Computed values

wurtzite GaN (P6₃mc, hexagonal), Si–Cd complex (Si_Ga–Cd_Ga), charge +1, spin 1/2, about C1 symmetry, nucleus: Ga with 4 N at 1.93 to 1.95 Å, 1.95 Å from the atom with the most spin, the higher in isotropic coupling's size of 2 such by DD-PBE0 on HSE06 geometries → quadrupole coupling eQVzz/h of ⁶⁹Ga 13.1 MHz, net spin on the atom (in its Voronoi cell) -0.005 electrons